First-principles data

compound & case & theory & remark & result \\
\hline
gaseous HfCl & name: hafnium monochloride & ωB97X-D3(BJ) & - & distance between Hf and Cl 2.310 Å \\
the gas-phase ligand exchange HfI4 + SiH2Cl2 → HfClI3 + SiH2ClI & - & ωB97X-D3(BJ) & - & length of the newly formed Hf–Cl bond in the first product 2.31 Å; MBO of the newly formed Hf–Cl bond in product 1 1.20; Hirshfeld charge of Hf in the first product 0.45 e; r(Si–I) for the bond formed in the second product 2.41 Å; Mayer bond order of the second product's new silicon–iodine bond 1.18; q_Hirshfeld(Si) in product 2 0.30 e \\
pre-reactive complex for HfCl₄ + cyclo-(NHSiH₂NHSiH₂) → Hf(NHSiH₂NHSiH₂Cl)Cl₃ (gas phase) & singlet; second reactant: a molecular model of a silazane ring of two Si; surface modeled: silicon nitride & ωB97X-D3(BJ) & - & distance between the Hf and Cl atoms whose bond is broken in the reaction 2.35 Å; bond order (Mayer) of the Hf–Cl bond broken on going from reactants to products 1.05; distance between the Si and N atoms whose bond is broken in the reaction 1.80 Å; bond order (Mayer) of the Si–N bond broken on going from reactants to products 0.88; d(Hf–N) for the bond formed by the reaction 2.33 Å; Hf-N Mayer bond order (bond formed by the reaction) 0.42 \\
gaseous HfCl3(OEt) & name: trichloro(ethoxo)hafnium & ωB97X-D3(BJ) & - & central atom–ligand distance d(Hf–Cl) 2.341 Å; distance between Hf and O 1.872 Å; smallest chlorine–hafnium–chlorine angle 110 °; widest angle at hafnium between two Hf–Cl bonds 111 °; smallest Cl–Hf–O valence angle 108 °; max. bond angle Cl-Hf-O 109 ° \\
gas-phase reaction HfCpCl3 + Si(CH3)(OSiH3)3 → Hf(CH3)CpCl2 + SiCl(OSiH3)3 & second reactant: a molecular model of a methyl; surface modeled: a low-k organosilicate & ωB97X-D3(BJ) & - & Hf–Cl interatomic distance for the bond that reacts in the first reactant 2.35 Å; Mayer bond order in reactant 1 of the Hf–Cl bond involved in the reaction 1.10; Hirshfeld charge of Hf in the first reactant 0.56 e; r(Si-C) for the reacting bond of reactant 2 1.84 Å; Mayer bond order in reactant 2 of the Si–C bond involved in the reaction 1.22; partial atomic charge (Hirshfeld) on the reacting silicon of the second reactant 0.57 e \\
the reactant complex of the gas-phase reaction HfCp2Cl2 + Si(OH)2(OSiH3)2 → Hf(OSi(OH)(OSiH3)2)Cp2Cl + HCl & singlet; second reactant: a molecular model of a geminal silanol; surface modeled: silica & ωB97X-D3(BJ) & - & distance between the Hf and Cl atoms whose bond is broken in the reaction 2.45 Å; bond order (Mayer) of the Hf–Cl bond broken on going from reactants to products 0.88; distance between the H and O atoms whose bond is broken in the reaction 0.97 Å; bond order (Mayer) of the H–O bond broken on going from reactants to products 0.88; d(Hf–O) for the bond formed by the reaction 4.27 Å; Hf-O Mayer bond order (bond formed by the reaction) 0.00 \\
reactant complex of the gas-phase reaction HfCp2Cl2 + SiH(NH2)3 → HfHCp2Cl + SiCl(NH2)3 & singlet; second reactant: a molecular model of a hydride on nitride; surface modeled: silicon nitride & ωB97X-D3(BJ) & - & distance between the Hf and Cl atoms whose bond is broken in the reaction 2.57 Å; bond order (Mayer) of the Hf–Cl bond broken on going from reactants to products 0.88; distance between the Si and H atoms whose bond is broken in the reaction 1.48 Å; bond order (Mayer) of the Si–H bond broken on going from reactants to products 0.95; d(Hf–H) for the bond formed by the reaction 3.60 Å; Hf-H Mayer bond order (bond formed by the reaction) 0.03 \\
gaseous HfCl(NMe2)⁻ & doublet, anion of: chloro(dimethylamido)hafnium & ωB97X-D3(BJ) & - & distance between Hf and Cl 2.444 Å; distance between Hf and N 2.074 Å; angle Cl-Hf-N 153 ° \\
gaseous HfCl(OEt) & name: chloro(ethoxo)hafnium & ωB97X-D3(BJ) & - & distance between Hf and Cl 2.349 Å; distance between Hf and O 1.884 Å; angle Cl-Hf-O 153 ° \\
the transition state of the gas-phase reaction HfCl4 + Si(OOH)(OSiH3)3 → Hf(OOSi(OSiH3)3)Cl3 + HCl & singlet path; second reactant: a molecular model of a hydroperoxide; surface modeled: silica & ωB97X-D3(BJ) & another of the model's groups binds in the highest saddle, which may lie too low & r_Hf–Cl (breaking bond) 2.74 Å; Mayer bond order for the Hf-Cl bond being cleaved 0.41; r_H–O (breaking bond) 1.43 Å; Mayer bond order for the H-O bond being cleaved 0.23; Hf···O separation in the nascent bond 2.16 Å; Mayer bond order (MBO) of the Hf–O bond being formed 0.53 \\
gas-phase conversion of HfCl₄ to Hf(SiH₃)Cl₃ via silylation by SiH₄ with release of HCl & - & ωB97X-D3(BJ) & - & Hf–Cl interatomic distance for the bond that reacts in the first reactant 2.31 Å; Mayer bond order in reactant 1 of the Hf–Cl bond involved in the reaction 1.17; Hirshfeld charge of Hf in the first reactant 0.66 e; r(H-Si) for the reacting bond of reactant 2 1.48 Å; Mayer bond order in reactant 2 of the H–Si bond involved in the reaction 0.96 \\
intermediate in the insertion channel leading to Hf(SiClF₂)Cl₃ in the gas-phase HfCl₄ + SiF₂ reaction & singlet, both breaking and forming bonds present & ωB97X-D3(BJ) & - & distance between the Hf and Cl atoms whose bond is broken in the reaction 2.63 Å; bond order (Mayer) of the Hf–Cl bond broken on going from reactants to products 0.45; d(Hf–Si) for the bond formed by the reaction 3.01 Å; Hf-Si Mayer bond order (bond formed by the reaction) 0.04; d(Si–Cl) for the bond formed by the reaction 2.28 Å; Si-Cl Mayer bond order (bond formed by the reaction) 0.79 \\
the transition state of the gas-phase ligand exchange HfCl4 + SiH2Cl2 → HfHCl3 + SiHCl3 & singlet path, step 2 of 2 & ωB97X-D3(BJ) & - & distance between the Hf and Cl atoms whose bond is broken in the reaction 2.92 Å; bond order (Mayer) of the Hf–Cl bond broken on going from reactants to products 0.19; distance between the Si and H atoms whose bond is broken in the reaction 3.24 Å; bond order (Mayer) of the Si–H bond broken on going from reactants to products 0.00; d(Hf–H) for the bond formed by the reaction 1.84 Å; Hf-H Mayer bond order (bond formed by the reaction) 0.97 \\
the gas-phase reaction HfCpCl3 + SiH3OH → Hf(OSiH3)CpCl2 + HCl & second reactant: a molecular model of a lone silanol, in its smallest model; surface modeled: silica & ωB97X-D3(BJ) & - & Hf–Cl interatomic distance for the bond that reacts in the first reactant 2.35 Å; Mayer bond order in reactant 1 of the Hf–Cl bond involved in the reaction 1.10; Hirshfeld charge of Hf in the first reactant 0.56 e; r(H-O) for the reacting bond of reactant 2 0.96 Å; Mayer bond order in reactant 2 of the H–O bond involved in the reaction 0.94 \\
gaseous HfCl2(OH)2⁺ & doublet, cation of: dichlorodihydroxohafnium & ωB97X-D3(BJ) & - & central atom–ligand distance d(Hf–Cl) 2.430 Å; central atom–ligand distance d(Hf–O) 1.871 Å; Cl–Hf–Cl valence angle 67 °; angle Cl-Hf-O 116 °; O–Hf–O valence angle 117 ° \\
reactant complex of the gas-phase reaction HfCp2Cl2 + cyclo[OSiH2OSiH2OSiH2] → Hf(OSiH2OSiH2OSiH2Cl)Cp2Cl & singlet; second reactant: a molecular model of a siloxane ring of three Si; surface modeled: silica & ωB97X-D3(BJ) & - & distance between the Hf and Cl atoms whose bond is broken in the reaction 2.42 Å; bond order (Mayer) of the Hf–Cl bond broken on going from reactants to products 0.94; distance between the Si and O atoms whose bond is broken in the reaction 1.65 Å; bond order (Mayer) of the Si–O bond broken on going from reactants to products 1.08; d(Hf–O) for the bond formed by the reaction 4.83 Å; Hf-O Mayer bond order (bond formed by the reaction) 0.00 \\
gaseous HfCl3(OPh) & - & PBE0-D3(BJ) & - & coordination bond length Hf-Cl, central atom to ligand 2.320 Å; coordination bond length Hf-O, central atom to ligand 1.876 Å; q_IAO of the central Hf 1.33 e; q(Hf) of the central atom from Bader analysis 2.50 e \\
gaseous HfCl3⁺ & singlet, cation of: hafnium trichloride & ωB97X-D3(BJ) & - & central atom–ligand distance d(Hf–Cl) 2.254 Å; Cl–Hf–Cl valence angle 111 ° \\
the transition state of the gas-phase reaction HfCl4 + HOSiH2OSiH2OH → Hf(OSiH2OSiH2OH)Cl3 + HCl & singlet path; second reactant: a molecular model of a pair of neighbouring silanols; surface modeled: silica & ωB97X-D3(BJ) & another of the model's groups binds in the highest saddle, which may lie too low & r_Hf–Cl (breaking bond) 2.72 Å; Mayer bond order for the Hf-Cl bond being cleaved 0.46; r_H–O (breaking bond) 1.44 Å; Mayer bond order for the H-O bond being cleaved 0.19; Hf···O separation in the nascent bond 2.06 Å; Mayer bond order (MBO) of the Hf–O bond being formed 0.71 \\
gas-phase reaction HfCp2Cl2 + Si(NH2)3 → HfCp2Cl + SiCl(NH2)3 & second reactant: a molecular model of a K centre, which is a threefold Si with an unpaired electron; surface modeled: silicon nitride & ωB97X-D3(BJ) & - & Hf–Cl interatomic distance for the bond that reacts in the first reactant 2.41 Å; Mayer bond order in reactant 1 of the Hf–Cl bond involved in the reaction 1.03; Hirshfeld charge of Hf in the first reactant 0.51 e \\
the reactant complex of the gas-phase reaction HfCl4 + Si(OH)(CH3)(OSiH3)2 → Hf(OSi(CH3)(OSiH3)2)Cl3 + HCl & singlet; second reactant: a molecular model of a silanol beside a methyl; surface modeled: a low-k organosilicate & ωB97X-D3(BJ) & - & distance between the Hf and Cl atoms whose bond is broken in the reaction 2.43 Å; bond order (Mayer) of the Hf–Cl bond broken on going from reactants to products 0.93; distance between the H and O atoms whose bond is broken in the reaction 0.97 Å; bond order (Mayer) of the H–O bond broken on going from reactants to products 0.89; d(Hf–O) for the bond formed by the reaction 2.34 Å; Hf-O Mayer bond order (bond formed by the reaction) 0.34 \\
gaseous HfCl2(NH2)2⁻ & doublet, anion of: diamidodichlorohafnium & ωB97X-D3(BJ) & - & central atom–ligand distance d(Hf–Cl) 2.488 Å; central atom–ligand distance d(Hf–N) 2.083 Å; Cl–Hf–Cl valence angle 96 °; smallest Cl–Hf–N valence angle 90 °; max. bond angle Cl-Hf-N 159 °; N–Hf–N valence angle 91 ° \\
gas-phase reaction HfCl4 + SiF(OSiH3)3 → HfCl3F + SiCl(OSiH3)3 & second reactant: a molecular model of a fluoride; surface modeled: silica & ωB97X-D3(BJ) & - & Hf–Cl interatomic distance for the bond that reacts in the first reactant 2.31 Å; Mayer bond order in reactant 1 of the Hf–Cl bond involved in the reaction 1.17; Hirshfeld charge of Hf in the first reactant 0.66 e; r(Si-F) for the reacting bond of reactant 2 1.58 Å; Mayer bond order in reactant 2 of the Si–F bond involved in the reaction 1.22; partial atomic charge (Hirshfeld) on the reacting silicon of the second reactant 0.63 e \\
gaseous HfCl3(NEt2)⁺ & doublet, cation of: trichloro(diethylamido)hafnium & ωB97X-D3(BJ) & - & central atom–ligand distance d(Hf–Cl) 2.292 Å; distance between Hf and N 2.206 Å; smallest chlorine–hafnium–chlorine angle 111 °; widest angle at hafnium between two Hf–Cl bonds 116 °; smallest Cl–Hf–N valence angle 102 °; max. bond angle Cl-Hf-N 109 ° \\